{"compound": "MgSc2Ni", "space_group": "P4/mmm, #123", "system": "(110)-oriented surface, 4.5 Å thick film", "method": "HSE12s", "theoretical E_gap [eV]": 0.00}
{"compound": "Sc4Rh2CoPd", "space_group": "R-3m, #166", "system": "neutral interstitial boron, supercell of 32 atoms", "method": "r²SCAN", "remark": "doubtful: a missing or small moment may come from starting with too little spin, or none", "density of states within about 0.4 eV of the Fermi energy [states/eV per atom]": 0.577}
{"compound": "PtPd5", "space_group": "C2/m, #12", "system": "(100)-oriented surface, 6.7 Å thick film", "method": "optPBE-vdW", "remark": "doubtful: it includes the strain energy of another functional's geometry", "specific surface energy [J m⁻²]": 1.52}
{"compound": "B2 SmRh", "system": "neutral rhodium vacancy, Sm-rich limit, 32-atom supercell", "method": "PET-OMat-S (machine-learned potential)", "defect formation enthalpy ΔHf [eV]": -0.13}
{"compound": "Zn6S3Se2Te", "space_group": "Cm, #8", "system": "neutral tellurium self-interstitial, 36-atom supercell, elemental reference states", "method": "PET-MAD-S 1.6 (machine-learned potential)", "defect formation enthalpy ΔHf [eV]": 3.24}
{"compound": "Bi4Sb2Se9", "space_group": "P-1, #2", "method": "HSE06+D3", "mixing energy relative to Bi2Se3 and Sb2Se3 in the R-3m structure [meV per atom]": -3.783}
{"compound": "ordered Hf0.5Zr0.5Se1.5Te0.5", "space_group": "P-3m1, #164", "method": "OFR2", "density of states within about 0.4 eV of the Fermi energy [states/eV per atom]": 0.215}
{"compound": "ordered InTe0.4Se0.2S0.4", "space_group": "R-3m, #166", "system": "(11-20)-oriented surface, 6.2 Å thick film", "method": "HSE06", "theoretical E_gap [eV]": 0.00}
{"compound": "CsICl6", "space_group": "R-3m, #166", "system": "sulfur atom occupying a chlorine lattice site, 1/24 substitution", "method": "r2SCAN+D4", "net spin magnetic moment per cell [Bohr magnetons]": 1, "maximum local spin moment [Bohr magnetons]": 0.717}
{"compound": "Ag2CdSiSe4", "space_group": "I-42m", "system": "Mg substituting for Ag, 1 in 8", "method": "r²SCAN", "cell length a [angstrom]": 5.925, "lattice constant c [angstrom]": 11.82, "mean dopant–neighbour distance over the 4 closest atoms [angstrom]": 2.588, "per-atom volume change ΔV/V0 [%]": 0.838}
{"compound": "Ca3TaN3", "space_group": "Cmcm, #63", "system": "neutral tantalum self-interstitial, 28-atom supercell, elemental reference states", "method": "r²SCAN", "defect formation enthalpy ΔHf [eV]": 5.47}
{"compound": "Pt2Pd4In", "space_group": "C2/m, #12", "system": "(100)-oriented surface, 8.6 Å thick film", "method": "r²SCAN", "specific surface energy [J m⁻²]": 1.92}
{"compound": "ordered Mg0.25Cd0.5Hg0.25S", "space_group": "P3m1, #156", "system": "neutral sulfur-on-mercury antisite, supercell of 32 atoms", "method": "rSCAN", "theoretical largest energy gap near the Fermi level [eV]": 1.164, "theoretical energy gap between occupied and unoccupied states [eV]": 1.164}
{"compound": "Sc2GaAlAs4", "space_group": "Amm2", "method": "LDA", "average volume per atom [Å3/atom]": 24.7}
{"compound": "Y3Ag3Si2Ge", "space_group": "P-62m, #189", "method": "r²SCAN", "heat of formation [eV atom⁻¹]": -0.68}
{"compound": "Hf2ZrW3C6", "space_group": "C2/m, #12", "system": "neutral tungsten vacancy (site 2 of 2), supercell of 24 atoms", "method": "r2SCAN-L", "density of states within about 0.4 eV of the Fermi energy [states/eV per atom]": 0.248}
{"compound": "Ta3In", "space_group": "P4/mmm", "system": "(110) surface, 4.8 Å film", "method": "PBEsol", "electron work function [eV]": 4.80}
{"compound": "Ca2MgPd2", "space_group": "Immm, #71", "system": "(100)-oriented surface, 10.8 Å thick film", "method": "r2SCAN+rVV10", "density of states within about 0.2 eV of the Fermi energy [states/eV per atom]": 0.464}
{"compound": "Mg4CuSe5", "space_group": "Immm, #71", "method": "HSE06", "density of states within about 0.4 eV of the Fermi energy [states/eV per atom]": 0.183}
{"compound": "MgIn2Ga2", "space_group": "P4/mbm", "method": "HSE06", "remark": "doubtful: it includes the strain energy of another functional's geometry", "heat of formation [eV atom⁻¹]": 0.00}
{"compound": "Pb2CdTe3", "space_group": "P-3m1, #164", "system": "(10-10)-oriented surface, 11.6 Å thick film", "method": "PBEsol", "theoretical E_gap [eV]": 0.54}
{"compound": "Sr2PtNSb", "space_group": "P4/mmm, #123", "system": "neutral nitrogen vacancy, supercell of 30 atoms", "method": "PBEsol", "density of states within about 0.4 eV of the Fermi energy [states/eV per atom]": 0.404}
{"compound": "Sc3Rh4Zn", "space_group": "R-3m, #166", "system": "lutetium atom occupying a scandium lattice site (14-fold site), 1/12 substitution", "method": "r²SCAN", "substitutional energy [eV]": 0.29}
{"compound": "Y4Ag", "space_group": "I4/m, #87", "method": "r²SCAN", "density of states within about 0.4 eV of the Fermi energy [states/eV per atom]": 1.249}